Formula; Space group; Method; Result
BaCuF₆; No. 166; r²SCAN; "interband contribution to ε2 at 0.5 eV 0.05; interband contribution to ε2 at 0.75 eV 0.06; interband contribution to ε2 at 1 eV 0.50; interband contribution to ε2 at 1.25 eV 0.83; interband contribution to ε2 at 1.5 eV 1.2; interband contribution to ε2 at 2 eV 1.6"
Sr2Ag2Ge; C2/c; r²SCAN; "width of the energy range where the principal components of Re ε differ in sign 0.00 eV; mean imaginary part of the interband dielectric function from 800 to 2500 nm 33"
AgF₃; No. 204; r²SCAN; "density-of-states mass of conduction electrons 3.9 m_0; effective density of states for electrons at room temperature 1.9e+20 per cm³; energy separation to the next conduction band of the same spin 0.00 eV; hole effective mass 0.53 m_0; density of states effective mass of holes 4.3 m_0; effective density of states for holes at room temperature 2.2e+20 per cm³"
GaBi; No. 63; r2SCAN+rVV10; "real part of the dielectric constant at a wavelength of 633 nm -36; imaginary permittivity ε″ at 633 nm 19"
InZrS₂; No. 164; r²SCAN; "reflectance dip wavelength 610 nm; reflectance at the local minimum of the reflection spectrum 16 %"
Mg₂FeO₃; No. 8; r2SCAN+U; "iron electric field gradient (Vzz) 17.3 ×10²¹ V/m²; asymmetry parameter η of the Fe EFG tensor 0.11"
ZrRhPtZn; No. 119; r²SCAN; "zirconium electric field gradient (Vzz) -1.85 ×10²¹ V/m²; asymmetry parameter η of the Zr EFG tensor 0.00; size of the Zr NMR quadrupolar coupling CQ 7.87 MHz; frequency of the uppermost Zr NQR line 2.36 MHz; rhodium electric field gradient (Vzz) 3.27 ×10²¹ V/m²; asymmetry parameter η of the Rh EFG tensor 0.00"
Ni₇B₃; No. 186; r²SCAN; "Ni 3d orbital occupancy per atom 8.8; occupied Ni 3d band center relative to the Fermi level -2.28 eV; B 2p orbital occupancy per atom 2.7; occupied B 2p band center relative to the Fermi level -4.90 eV"
Zr₃Ir; No. 121; r²SCAN; Zr–Ir nearest-neighbor distance 2.73 angstrom
Ti₃C₂; No. 12; r²SCAN; "C44 113 GPa; C55 121 GPa; C66 137 GPa; C15 10.5 GPa; C25 -4.5 GPa; C35 2.8 GPa"
C₁₁H₁₇NO₂; No. 4; r2SCAN+rVV10; "formation energy relative to the convex hull 129 meV per atom; cohesive energy Ec 4.59 eV/atom; density 1.29 g/cc"
Ba2Cu3O6; P2/m; r²SCAN; "Cu–O nearest-neighbor distance 1.81 angstrom; Ba–O nearest-neighbor distance 2.64 angstrom"